According to r2SCAN, HfTi2VO8 in Pm has a formation enthalpy of -3.2 eV/atom.
At the PBE level, Hf2ZrSiO8 in P-4m2 shows a formation enthalpy of -3.0 eV/atom.
According to PBE, Hg3Mg4O7 in No. 166 has a formation enthalpy of -1.5 eV/atom.
According to PET-OMat-S (machine-learned potential), MoRuS5 in No. 107 has a formation enthalpy of 0.1 eV/atom.
According to r2SCAN+rVV10, ordered NiGe0.25Si0.75 in No. 6 (remark: doubtful: it includes the strain energy of another functional's geometry) has a formation enthalpy of -0.4 eV/atom.
According to rSCAN, In2Ag2AuNi in No. 156 (remark: doubtful: it includes the strain energy of another functional's geometry) has a formation enthalpy of 0.0 eV/atom.
At the PBE level, AgW4 in No. 139 shows a formation enthalpy of 0.5 eV/atom.
According to r2SCAN, Ge2ZrHfO6 in No. 123 (remark: doubtful: it includes the strain energy of another functional's geometry) has a formation enthalpy of -2.3 eV/atom.
According to PBE+D3(BJ), ordered BiTe0.5Se0.5 in No. 156 has a formation enthalpy of -0.3 eV/atom.
According to MACE-MPA-0 (machine-learned potential), KAgO in F-43m has a formation enthalpy of -0.4 eV/atom.
At the SevenNet-0+D3(BJ) (machine-learned potential) level, ordered MgSe0.75Te0.25 in No. 156 shows a formation enthalpy of -1.1 eV/atom.
At the SevenNet-0+D3(BJ) (machine-learned potential) level, Zr2SiGeO8 in No. 44 shows a formation enthalpy of -2.7 eV/atom.
At the SCAN level, a nanosheet of ordered SnS0.5Se1.5 (remark: doubtful: it includes the strain energy of another functional's geometry) shows a formation enthalpy of -0.4 eV/atom.
According to rVV10, PtSnS4 in No. 156 (remark: doubtful: it includes the strain energy of another functional's geometry) has a formation enthalpy of -0.5 eV/atom.
At the r2SCAN+SOC level, SnPbHg2S4 in No. 65 (remark: doubtful: it includes the strain energy of another functional's geometry) shows a formation enthalpy of -0.3 eV/atom.
According to PET-OMat-S (machine-learned potential), Zn3MgS3Se in No. 160 has a formation enthalpy of -0.9 eV/atom.
At the r2SCAN level, AlInPAs in No. 6 (remark: doubtful: it includes the strain energy of another functional's geometry) shows a formation enthalpy of -0.5 eV/atom.
At the SevenNet-0 (machine-learned potential) level, LaHgTe2 in No. 166 shows a formation enthalpy of -0.9 eV/atom.
According to PBEsol, CdMg2Cu3P4 in No. 111 has a formation enthalpy of -0.1 eV/atom.
At the PET-OMat-S (machine-learned potential) level, Co2Pt2GeSi3 in No. 6 shows a formation enthalpy of -0.5 eV/atom.
At the r2SCAN level, PbGePBi in R3m (remark: doubtful: it includes the strain energy of another functional's geometry) shows a formation enthalpy of 0.4 eV/atom.
According to PBEsol, Ti2BiKO6 in No. 25 has a formation enthalpy of -2.6 eV/atom.
At the PET-OMAD-S (machine-learned potential) level, Y2GaAlN4 in P2/m shows a formation enthalpy of -1.2 eV/atom.
According to LAK, PtOSe in No. 156 (remark: doubtful: it includes the strain energy of another functional's geometry) has a formation enthalpy of -0.4 eV/atom.